DFT results

Calculations on the Au_Si-Te_Si associate in diamond cubic elemental silicon [No. 227] (charge 0, spin 1/2, about Cs symmetry, nucleus: Au with 3 Si at 2.35 to 2.38 Å and 1 Te at 2.75 Å, part of the defect and with the most spin) with PBEsol on HSE06 geometries yield a Voronoi atomic spin population ρ of 0.161 electrons.

Calculations on a Ga atom (bonded to 5 O at 1.87 to 2.05 Å) in amorphous In-Ga oxide (In:Ga = 1:1) (defect-free, quenched sample 6) with r2SCAN meta-GGA (remark: such values missed their lab check; a learned potential made the glass) yield a gallium-71 quadrupolar coupling C_Q of 17.4 MHz and an electric field gradient asymmetry parameter of 0.58.

Calculations on vacancy-mediated migration of zirconium in molybdenum mononitride [No. 62] (on Mo's site, paired with a vacancy of Mo, axes b < c < a, rich limits set by the pure elements or spontaneous vacancies, ignoring other compounds) with optB86b-vdW on r2SCAN geometries (remark: the same calculation in r2SCAN missed its lab check; the perfect host can distort, which makes this less sure; a structure wasn't relaxed in its final electronic state; diffusion in real samples may be far faster) yield a diffusion activation energy at the equilibrium vacancy concentration under Mo-rich conditions of 3.92 eV and a diffusion activation energy at the equilibrium vacancy concentration under N-rich conditions of 2.84 eV.

With GGA-PBEsol, we obtain for the band of the bend of OH bonded to Al and In (the higher in wavenumber of 2 such; one mode per cell) at the reacting site after the step O-H* + AlMe3 → O-AlMe2* + CH4 on amorphous InGaZnO4 with 6.9 OH per nm² (1.2 nm² cell) (remark: not checked against measurements; one small patch, and a learned potential made the glass; the product may have lower forms; rough, from few k-points) an in-plane IR intensity per cell (x + y) of 52 km/mol.

Calculations on an O atom (neighbours In at 2.13 Å (which has 5 O), In at 2.29 Å (5 O), In at 2.32 Å (6 O), In at 2.33 Å (5 O); 2.4 Å from the defect) at an O vacancy (charge 0; the missing O was bonded to 3 In; nearest metals In at 1.9 Å, In at 1.9 Å, In at 2.5 Å, In at 3.0 Å and Ga at 3.4 Å) in a-In–Ga–Zn–O with cation ratio In:Ga:Zn = 3:2:1 (1 eV broadening, energy scale calibrated to ZnO's measured peak) with r2SCAN with half a core hole (remark: not checked against measurements; a learned potential made the glass) yield an O K-edge XAS peak cross-section (1st of 4 peaks) of 1.37 Mb, a σ_peak (O K-edge, 2nd of 4 peaks) of 0.76 Mb, an O K-edge XANES peak cross-section (peak 3 of 4) of 0.70 Mb and an O K-edge NEXAFS peak height (absolute cross section, 4th of 4 peaks) of 0.75 Mb.

Calculations on the elementary step Si₃H₈* → SiH₃SiH₂* + SiH₃* over the Si termination of NbSi₂(10-12) in the presence of preadsorbed chlorine (9.1 atoms/nm²) (1.53 nm² cell) with optB88-vdW//rev-vdW-DF2 (remark: the same calculation in rev-vdW-DF2 missed its lab check on clean surfaces' barriers; the surface itself rearranges; an adsorbed state may be short-lived; it may split as it lands; the layer has a lower arrangement that the search missed; the layer rearranges into a higher form than its reference, and a lower one may exist; the search may have missed a lower arrangement of the layer; may include a further rebuilding of the surface; getting through the layer probably has a higher barrier; only an estimate, as no saddle converged) yield an E_TS − E_IS, with the adsorbed reactant as initial state of 1.93 eV.

With r2SCAN+rVV10, we obtain for SiMe3(NMe2) adsorbed on graphite(0001) (coverage 0.77 per nm², intact) (remark: not checked against measurements) an adsorption energy, negative when adsorption is favourable of -0.60 eV.

With LAK on r2SCAN geometries, we obtain for an O atom (bonded to 4 Zn; 3.88 Å from the defect) at an O vacancy (charge +2; the missing O was bonded to 1 In, 1 Ga and 2 Zn; nearest metals Ga at 2.2 Å, Zn at 2.2 Å, Zn at 2.3 Å, In at 2.5 Å and Zn at 2.9 Å) in a-In–Ga–Zn–O with cation ratio In:Ga:Zn = 1:3:6 (remark: such values missed their lab check; a learned potential made the glass) a ¹⁷O quadrupolar coupling constant C_Q of 1.55 MHz.

With transition-state theory on RPBE//r2SCAN+rVV10, we obtain for the reaction O-Si(SiCl3)Cl2* + glycol → O-Si(SiCl3)Cl(OCH2CH2OH)* + HCl (co-reactant's ligand exchange; following O-H* + Si2Cl6 → O-Si(SiCl3)Cl2* + HCl; the grafted Si is bonded to one O of the surface; SiCl3 = trichlorosilyl) on α-cristobalite SiO₂(101) with a single-silanol density of 4.9 nm⁻² (1.63 nm² cell) (remark: r2SCAN+rVV10 missed its lab check on barriers; a higher saddle may lie on the way) a log10(r/s⁻¹) per free site from the gas at 1 Torr and 100 °C of -10.7, a log10(r/s⁻¹) per free site from the gas at 1 Torr and 200 °C of -8.8, a log10(r/s⁻¹) per free site from the gas at 1 Torr and 300 °C of -7.6 and a log10(r/s⁻¹) per free site from the gas at 1 Torr and 400 °C of -6.7.

Calculations on a Zn atom (bonded to 4 O; 2.99 Å from the defect) at an O vacancy (charge +2; the missing O was bonded to 1 Ga and 2 Zn; nearest metals Zn at 2.0 Å, Zn at 2.7 Å, Ga at 2.7 Å, Zn at 2.8 Å and Zn at 3.0 Å) in amorphous GaZnO_x (Ga/Zn = 1/5) with r2SCAN meta-GGA (remark: such values missed their lab check; a learned potential made the glass; includes a lasting rearrangement of the glass; the sign means little, as η is near 1) yield a ⁶⁷Zn quadrupole coupling constant (C_Q) of -11.0 MHz and an electric field gradient asymmetry parameter of 0.91.

Calculations on the reaction HCOOH* → COOH* + H* on Ru(10-15) precovered with 2.2 TMM per nm² (1.35 nm² cell, tmm: trimethylenemethane) with harmonic transition-state theory on r2SCAN+rVV10//rev-vdW-DF2 (remark: the same calculation in rev-vdW-DF2 missed its lab check on clean surfaces' barriers; the layer has a lower arrangement that the search missed; the barrier may be too high, as the path starts above the reactants' lowest state; counts from the reactant's rearranged layer; the top may be too high, as its layer is in a higher form than the reactant's; the search may have missed a lower arrangement of the layer; any barrier to entering the layer is left out) yield a log10 γ (reaction probability per gas-phase collision with the surface, no blocking by the layer, 300 °C) of 0.0.

With r2SCAN meta-GGA, we obtain for a Beᵢ center in zinc blende gallium monophosphide (in the lowest form on its migration path) (remark: not checked against measurements) a triply degenerate eigenvalue of the elastic dipole tensor (q = +2, E_F = E_v, > 0 for dilatation of the crystal) of 5.3 eV.